First-principles data

Ge4C [C2/m] by PBEsol → incompressibility 92 GPa
BiCa₂NZn [No. 11] by MACE-MPA-0 (machine-learned potential) (remark: doubtful: it relaxed to a cell whose proportions differ from the given one's by over 8%) → incompressibility 47 GPa
In₂Ir₃V [No. 123] by PBEsol → incompressibility 221 GPa
Al₂Hf₃Nb [No. 164] by PBEsol → incompressibility 128 GPa